Calculated properties

α-cristobalite GeO2 (P41212), (001) surface, 7.3 Å film / SCAN / E_vac − E_CBM: 6.19 eV
alpha-cristobalite SiO2 (P41212), (100) surface, 10.2 Å film / non-SCC DFTB (tight binding) / surface energy per unit area: 1.10 J m⁻² [lab value: SiO2 (amorphous): mean surface energy 0.259 J/m² (296 K, surface in air, HF solution calorimetry)]
(11-20)-oriented AgCrTe2 surface (R3m, no. 160), 4.1 Å slab / DFT-PBE / work function Φ: 4.81 eV
W2MoGe2Si4 (Cm, no. 8), gallium substituting for silicon (next to 2 Ge, 3 Mo, 3 Si and 2 W), sublattice concentration 1/12 / DFT-PBEsol / substitutional energy: 0.55 eV
WGeSi (I4mm, no. 107) / PW91 / N(E) within ~0.4 eV of EF: 0.192 states/eV per atom
BaSrNF (R3m), (11-20) surface, 7.7 Å film / PBE+D4 / IP: 2.14 eV
hexagonal Na3Bi (P63/mmc, no. 194), neutral missing sodium atom, simulation box of 24 atoms / DFT-PBEsol / calculated E_LUMO − E_HOMO: 0.000 eV
3C-SiC (F-43m), (110) surface, 12.3 Å film, hydrogen-capped / DFT-PBE / IP: 5.07 eV